{"compound": "BAs(110) (F-43m)/ZrSe2(0001) (P-3m1) heterojunction", "method": "r²SCAN+rVV10 with HSE06 band edges", "valence-band offset (BAs minus ZrSe2) [eV]": 0.46, "conduction-band offset (BAs minus ZrSe2) [eV]": 1.37}
{"compound": "Pcca BiGaO3(010) on R-3m AgScO2(0001)", "method": "r²SCAN+rVV10 with HSE06 band edges", "valence-band offset (BiGaO3 minus AgScO2) [eV]": -0.48, "conduction-band offset (BiGaO3 minus AgScO2) [eV]": -1.06}
{"compound": "Nb(110) (Im-3m)/GaN(110) (F-43m)", "method": "r²SCAN+rVV10", "closest atomic contact across the interface [Å]": 2.32, "interface dipole (ID) [eV]": 0.63}
{"compound": "SnSb2Te4(0001) (R-3m)/HgCdO2(010) (C2/m) heterojunction", "method": "r²SCAN+rVV10 with HSE06 band edges", "valence-band offset (SnSb2Te4 minus HgCdO2) [eV]": 1.10, "conduction-band offset (SnSb2Te4 minus HgCdO2) [eV]": -0.53}
{"compound": "CoSi(100) (P213)/CaO(100) (Fm-3m)", "method": "r²SCAN+rVV10", "closest atomic contact across the interface [Å]": 1.77, "interface dipole (ID) [eV]": 2.68}
{"compound": "Cu/F-terminated diamond(001) metal-semiconductor junction", "method": "r2SCAN", "specific interfacial energy [J/m^2]": -2.54}
{"compound": "Zr3GeO8(001) (I-42m)/BaTiF6(10-10) (R-3m)", "method": "r²SCAN+rVV10", "work of separation W_sep [J/m^2]": 1.18, "closest atomic contact across the interface [Å]": 1.93, "interface dipole (ID) [eV]": 0.25}
{"compound": "Ti(0001) (P63/mmc)/B6P(0001) (R-3m)", "method": "r²SCAN+rVV10", "remark": "this method failed a lab check: work of separation", "work of separation W_sep [J/m^2]": 5.51}
{"compound": "Al0.875Ga0.125As0.8125P0.1875/GaAs heterostructure, strained to GaAs (001)", "method": "HSE06 with spin–orbit coupling", "conduction-band offset (GaAs minus Al0.875Ga0.125As0.8125P0.1875) [eV]": -0.066, "valence-band offset (Al0.875Ga0.125As0.8125P0.1875 minus GaAs) [eV]": -0.579, "calculated band gap Eg of Al0.875Ga0.125As0.8125P0.1875 [eV]": 1.949, "calculated band gap Eg of GaAs [eV]": 1.304}
{"compound": "Si(110)/TiSi(010) heterointerface with Ga atoms occupying Si sites", "system": "incorporated dose: 1.59x10^14 at/cm2", "method": "HSE06", "remark": "an idealized interface; the same calculation in r2SCAN failed its lab check", "Schottky barrier height for electrons, φBn [eV]": 0.55, "ΦBp [eV]": 0.60}
{"compound": "P63/mmc Zr(0001) on Pnma YScO3(110)", "method": "r²SCAN+rVV10", "remark": "this method failed a lab check: work of separation", "work of separation W_sep [J/m^2]": 2.40}
{"compound": "Pm-3m ScAl3(100) on Fd-3m C(100)", "method": "r²SCAN+rVV10", "closest atomic contact across the interface [Å]": 2.00}
{"compound": "Cr3Nb on amorphous SiO2", "method": "r2SCAN", "remark": "a learned potential made the glass", "effective work function [eV]": 3.951, "vacuum work function of the electrode cleaved from the insulator [eV]": 3.795}
{"compound": "Ga in place of Ge at the interface of NiGe(212) on Ge(001)", "system": "1.55×10¹⁴ per cm²", "method": "HSE06", "remark": "an idealized interface; the same calculation in r2SCAN failed its lab check", "Schottky barrier height for electrons, φBn [eV]": 0.63, "ΦBp [eV]": 0.11}
{"compound": "Ir(111) (Fm-3m)/Al4C3(0001) (R-3m) Schottky contact", "method": "r²SCAN+rVV10 with HSE06 band edges", "remark": "this method failed a lab check: a barrier's change between two metals on one substrate", "n-type Schottky barrier height [eV]": 0.97, "p-type Schottky barrier height [eV]": 1.17}
{"compound": "Ru(10-10)/monolayer MoSSe (S side down)", "method": "r²SCAN+rVV10", "unrelaxed W_sep [J/m^2]": 1.749, "height of the monolayer above the substrate surface [Å]": 2.08, "contact work function [eV]": 4.840, "vacuum-level shift ΔE_vac upon sheet adsorption [eV]": -0.565}
{"compound": "TaB(001) (Cmcm)/MoSe2(0001) (P63/mmc)", "method": "r²SCAN+rVV10", "closest atomic contact across the interface [Å]": 2.63, "interface dipole (ID) [eV]": -0.73}
{"compound": "HfSi2/Si(001) metal-semiconductor junction, with segregated P", "method": "r²SCAN with HSE06 band edges", "remark": "this method failed its lab check", "n-type Schottky barrier height [eV]": 0.22, "p-type Schottky barrier height [eV]": 0.90}
{"compound": "WSeS on SnS", "method": "r²SCAN+rVV10", "interlayer adhesion energy [meV Å⁻²]": 19.05, "vdW gap width [Å]": 3.331, "interfacial dipole shift [eV]": 0.092}
{"compound": "V6C5(0001) (P3112)/ZnTe(111)B (F-43m)", "method": "r²SCAN+rVV10", "remark": "this method failed a lab check: work of separation", "work of separation W_sep [J/m^2]": 1.60}
{"compound": "LaScO3/PbHf0.5Zr0.5O3 heterostructure, strained to PbHf0.5Zr0.5O3 (001)", "method": "a dielectric-dependent hybrid with spin–orbit coupling", "remark": "this method failed a lab check: barrier for electrons", "conduction-band offset (PbHf0.5Zr0.5O3 minus LaScO3) [eV]": -1.790}
{"compound": "YVO4(110) (I41/amd)/4H SiC(10-10)", "method": "r²SCAN+rVV10", "work of separation W_sep [J/m^2]": 1.90, "closest atomic contact across the interface [Å]": 1.59, "interface dipole (ID) [eV]": -0.24}
{"compound": "Pnma Mg2SiO4(010) on F-43m BAs(110)", "method": "r²SCAN+rVV10 with HSE06 band edges", "valence-band offset (Mg2SiO4 minus BAs) [eV]": -3.99, "conduction-band offset (Mg2SiO4 minus BAs) [eV]": 1.04}
{"compound": "FePt(001) (P4/mmm)/C(100) (Fd-3m)", "method": "r²SCAN+rVV10", "closest atomic contact across the interface [Å]": 1.92}